DFT results

According to derived from the filling of voids (a learned potential's choice of filling), Er2Cr4O15 in P-3 (element: Li) has a gravimetric capacity when filled with Li of 34 mAh/g.

At the derived from the filling of voids (a learned potential's choice of filling) level, Cr2O3(AsO4) in P21 shows a gravimetric capacity when filled with Li of 90 mAh/g.

At the r2SCAN+U level, CdMoF6 in R-3 shows a gravimetric capacity when filled with Li of 81 mAh/g and an average lithium insertion voltage of 3.63 V.

According to r2SCAN+U, MnSnO4 in Cmmm has a gravimetric capacity when filled with Li of 110 mAh/g and an average lithium insertion voltage of 2.71 V.

At the r2SCAN+U level, FeF4 in Cmce shows a gravimetric capacity when filled with Li of 368 mAh/g and an average lithium insertion voltage of 4.83 V.

At the derived from the filling of voids (a learned potential's choice of filling) level, Cu2(AsO4)Cl in P21/m shows a gravimetric capacity when filled with Li of 44 mAh/g.

According to derived from the filling of voids (a learned potential's choice of filling), CaFeF6 in Cc (element: Li) has a gravimetric capacity when filled with Li of 124 mAh/g.

According to r²SCAN, beta-Cu2P2O7 in C2/m has a gravimetric capacity when filled with Li of 87 mAh/g and an average lithium insertion voltage of 2.78 V.

According to r2SCAN+U, cobaltous chromate in Cmcm has a gravimetric capacity when filled with Li of 147 mAh/g and an average lithium insertion voltage of 2.99 V.

According to r2SCAN+U, Mn3OF5 in C2/m has a gravimetric capacity when filled with Li of 48 mAh/g and an average lithium insertion voltage of 2.53 V.

At the r2SCAN+rVV10 level, α-divanadium pentoxide shows a gravimetric capacity when filled with Li of 142 mAh/g and an average lithium insertion voltage of 3.16 V.

According to r2SCAN+U, Sr2Mn(PO4)(P2O7) in P21/c has a gravimetric capacity when filled with Li of 53 mAh/g and an average lithium insertion voltage of 3.07 V.

At the derived from the filling of voids (a learned potential's choice of filling) level, CdFeF6 in C2 (element: Li) shows a gravimetric capacity when filled with Li of 93 mAh/g.

At the r2SCAN+U level, Ag2CrF6 in C2/m shows a gravimetric capacity when filled with Li of 69 mAh/g and an average lithium insertion voltage of 4.72 V.

At the derived from the filling of voids (a learned potential's choice of filling) level, nickel(II) dichromate in P2_1 (element: Li) shows a gravimetric capacity when filled with Li of 95 mAh/g.

At the r2SCAN+U level, trirutile iron(III) tellurate shows a gravimetric capacity when filled with Li of 154 mAh/g and an average lithium insertion voltage of 2.33 V.

According to r2SCAN+U, ErCrO4 in I41/amd has a gravimetric capacity when filled with Li of 47 mAh/g and an average lithium insertion voltage of 2.47 V.

At the r²SCAN level, ε-silver vanadium oxide in C2/m shows a gravimetric capacity when filled with Li of 88 mAh/g and an average lithium insertion voltage of 2.52 V.

At the r2SCAN+U level, MgFeF6 in C2/c shows a gravimetric capacity when filled with Li of 133 mAh/g and an average lithium insertion voltage of 6.62 V.

According to derived from the filling of voids (a learned potential's choice of filling), Cu2Cr2O7Cl2 in C2 (element: Li) has a gravimetric capacity when filled with Li of 64 mAh/g.

According to r²SCAN, zircon dysprosium orthovanadate has a gravimetric capacity when filled with Li of 94 mAh/g, an average lithium insertion voltage of 1.31 V and a largest strain induced by full lithium uptake of 2.3 %.